Computed values

- La2TiO5 (space group Pnma), +2% biaxial strain in the (001) plane: DFT (PBEsol) distance from La to its farthest first-shell neighbor 2.569 Å, lattice strain Δd/d_0 of the (001) planes -2.465 %